{"compound": "Zr3Ir2Zn", "space_group": "P4/mmm", "method": "r2SCAN", "mean Bader atomic volume of zirconium [Å3]": 13.8, "mean Bader atomic volume of iridium [Å3]": 23.7, "mean Bader atomic volume of zinc [Å3]": 19.1}
{"compound": "K2MgPuSe4", "space_group": "P2/m", "method": "r²SCAN+rVV10", "mean Bader atomic volume of potassium [Å3]": 21.2, "mean Bader atomic volume of magnesium [Å3]": 6.5, "mean Bader atomic volume of plutonium [Å3]": 20.0, "mean Bader atomic volume of selenium [Å3]": 37.9}
{"compound": "Hf4Pd7Ga6", "space_group": "Im-3m", "method": "r2SCAN", "mean Bader atomic volume of hafnium [Å3]": 14.2, "mean Bader atomic volume of palladium [Å3]": 18.6, "mean Bader atomic volume of gallium [Å3]": 15.2}
{"compound": "ordered AgAlTe0.5Se1.5", "space_group": "C2", "method": "r²SCAN+rVV10", "mean Bader atomic volume of silver [Å3]": 23.5, "mean Bader atomic volume of aluminum [Å3]": 6.7, "mean Bader atomic volume of tellurium [Å3]": 41.9, "mean Bader atomic volume of selenium [Å3]": 34.4}
{"compound": "PrDyCrN4", "space_group": "P21/m", "method": "r2SCAN", "mean Bader atomic volume of praseodymium [Å3]": 18.1, "mean Bader atomic volume of dysprosium [Å3]": 13.8, "mean Bader atomic volume of chromium [Å3]": 7.2, "mean Bader atomic volume of nitrogen [Å3]": 14.9}
{"compound": "BaSr2In2O6", "space_group": "I4mm", "method": "r2SCAN", "mean Bader atomic volume of barium [Å3]": 23.7, "mean Bader atomic volume of strontium [Å3]": 17.3, "mean Bader atomic volume of indium [Å3]": 12.9, "mean Bader atomic volume of oxygen [Å3]": 15.6}
{"compound": "Sc5Rh2Ga5", "space_group": "Immm", "method": "r2SCAN", "mean Bader atomic volume of scandium [Å3]": 12.2, "mean Bader atomic volume of rhodium [Å3]": 23.6, "mean Bader atomic volume of gallium [Å3]": 21.5}
{"compound": "Cs2LiAsO4", "space_group": "Cmc21", "method": "r2SCAN", "mean Bader atomic volume of cesium [Å3]": 34.0, "mean Bader atomic volume of lithium [Å3]": 3.1, "mean Bader atomic volume of arsenic [Å3]": 7.9, "mean Bader atomic volume of oxygen [Å3]": 17.8}
{"compound": "Ba5Zn3", "space_group": "P4/mmm", "method": "r²SCAN+rVV10", "mean Bader atomic volume of barium [Å3]": 39.3, "mean Bader atomic volume of zinc [Å3]": 41.2}
{"compound": "Ag3In", "space_group": "P63/mmc", "method": "r2SCAN", "mean Bader atomic volume of silver [Å3]": 18.3, "mean Bader atomic volume of indium [Å3]": 18.6}
{"compound": "ScNiRuZn", "space_group": "F-43m", "method": "r2SCAN", "mean Bader atomic volume of scandium [Å3]": 9.6, "mean Bader atomic volume of nickel [Å3]": 14.7, "mean Bader atomic volume of ruthenium [Å3]": 19.5, "mean Bader atomic volume of zinc [Å3]": 12.7}
{"compound": "V2PTe2", "space_group": "R-3m", "method": "r²SCAN+rVV10", "mean Bader atomic volume of vanadium [Å3]": 10.4, "mean Bader atomic volume of phosphorus [Å3]": 19.5, "mean Bader atomic volume of tellurium [Å3]": 33.1}
{"compound": "Y2AuAl3", "space_group": "Cm", "method": "r2SCAN", "mean Bader atomic volume of yttrium [Å3]": 16.6, "mean Bader atomic volume of gold [Å3]": 33.9, "mean Bader atomic volume of aluminum [Å3]": 19.7}
{"compound": "RbSb(PO4)2", "space_group": "P-3", "method": "r2SCAN", "mean Bader atomic volume of rubidium [Å3]": 27.8, "mean Bader atomic volume of antimony [Å3]": 8.4, "mean Bader atomic volume of phosphorus [Å3]": 2.9, "mean Bader atomic volume of oxygen [Å3]": 16.1}
{"compound": "Rb2Cd2Te2Se", "space_group": "C2/m", "method": "r²SCAN+rVV10", "mean Bader atomic volume of rubidium [Å3]": 30.6, "mean Bader atomic volume of cadmium [Å3]": 23.2, "mean Bader atomic volume of tellurium [Å3]": 51.8, "mean Bader atomic volume of selenium [Å3]": 39.4}
{"compound": "Sr2Ag4AuGa3", "space_group": "P-4m2", "method": "r2SCAN", "mean Bader atomic volume of strontium [Å3]": 19.8, "mean Bader atomic volume of silver [Å3]": 23.7, "mean Bader atomic volume of gold [Å3]": 26.2, "mean Bader atomic volume of gallium [Å3]": 20.5}
{"compound": "Na3Ac2NpTe6", "space_group": "C2/m", "method": "r²SCAN+rVV10", "mean Bader atomic volume of sodium [Å3]": 10.5, "mean Bader atomic volume of actinium [Å3]": 27.1, "mean Bader atomic volume of neptunium [Å3]": 24.4, "mean Bader atomic volume of tellurium [Å3]": 52.0}
{"compound": "CaNbGe", "space_group": "P4/nmm", "method": "r2SCAN", "mean Bader atomic volume of calcium [Å3]": 14.9, "mean Bader atomic volume of niobium [Å3]": 18.8, "mean Bader atomic volume of germanium [Å3]": 32.6}
{"compound": "Ca3Mg2Ni7", "space_group": "R-3m", "method": "r2SCAN", "mean Bader atomic volume of calcium [Å3]": 13.3, "mean Bader atomic volume of magnesium [Å3]": 6.2, "mean Bader atomic volume of nickel [Å3]": 19.4}
{"compound": "NiNb2O6", "space_group": "P42/mnm", "method": "r²SCAN+U", "mean Bader atomic volume of nickel [Å3]": 8.9, "mean Bader atomic volume of niobium [Å3]": 8.9, "mean Bader atomic volume of oxygen [Å3]": 12.5}
{"compound": "Cd3TeSe2", "space_group": "Fdd2", "method": "r²SCAN+rVV10", "mean Bader atomic volume of cadmium [Å3]": 22.9, "mean Bader atomic volume of tellurium [Å3]": 43.2, "mean Bader atomic volume of selenium [Å3]": 34.9}
{"compound": "BiMgF5", "space_group": "P21/c", "method": "r2SCAN", "mean Bader atomic volume of bismuth [Å3]": 18.8, "mean Bader atomic volume of magnesium [Å3]": 4.5, "mean Bader atomic volume of fluorine [Å3]": 14.8}
{"compound": "Gd8Sn3O8", "space_group": "C2/m", "method": "r2SCAN", "mean Bader atomic volume of gadolinium [Å3]": 16.8, "mean Bader atomic volume of tin [Å3]": 40.9, "mean Bader atomic volume of oxygen [Å3]": 14.7}
{"compound": "Ba3Fe3O8", "space_group": "Amm2", "method": "r²SCAN+U", "mean Bader atomic volume of barium [Å3]": 22.6, "mean Bader atomic volume of iron [Å3]": 8.7, "mean Bader atomic volume of oxygen [Å3]": 13.3}
{"compound": "RbNa2In3I6", "space_group": "C2/m", "method": "r²SCAN+rVV10", "mean Bader atomic volume of rubidium [Å3]": 29.1, "mean Bader atomic volume of sodium [Å3]": 10.7, "mean Bader atomic volume of indium [Å3]": 33.6, "mean Bader atomic volume of iodine [Å3]": 54.3}
{"compound": "RhPt3", "space_group": "Pm-3m", "method": "r2SCAN", "mean Bader atomic volume of rhodium [Å3]": 13.4, "mean Bader atomic volume of platinum [Å3]": 15.5}
{"compound": "La(H2PO2)3·H2O", "space_group": "P-1", "method": "r²SCAN+rVV10", "mean Bader atomic volume of lanthanum [Å3]": 17.6, "mean Bader atomic volume of hydrogen [Å3]": 8.3, "mean Bader atomic volume of phosphorus [Å3]": 4.8, "mean Bader atomic volume of oxygen [Å3]": 16.8}
{"compound": "antiperovskite Rb3OBr", "method": "r²SCAN+rVV10", "mean Bader atomic volume of rubidium [Å3]": 29.5, "mean Bader atomic volume of oxygen [Å3]": 20.4, "mean Bader atomic volume of bromine [Å3]": 50.9}
{"compound": "La2Cu3Ge5", "space_group": "Ibam", "method": "r2SCAN", "mean Bader atomic volume of lanthanum [Å3]": 21.7, "mean Bader atomic volume of copper [Å3]": 14.9, "mean Bader atomic volume of germanium [Å3]": 19.9}
{"compound": "ZrTiSi2", "space_group": "P21/m", "method": "r2SCAN", "mean Bader atomic volume of zirconium [Å3]": 14.4, "mean Bader atomic volume of titanium [Å3]": 11.3, "mean Bader atomic volume of silicon [Å3]": 19.7}
{"compound": "ScAg2Zn", "space_group": "I-4m2", "method": "r2SCAN", "mean Bader atomic volume of scandium [Å3]": 11.4, "mean Bader atomic volume of silver [Å3]": 20.5, "mean Bader atomic volume of zinc [Å3]": 17.4}
{"compound": "ScRhCu2", "space_group": "I4/mmm", "method": "r2SCAN", "mean Bader atomic volume of scandium [Å3]": 9.6, "mean Bader atomic volume of rhodium [Å3]": 18.8, "mean Bader atomic volume of copper [Å3]": 13.7}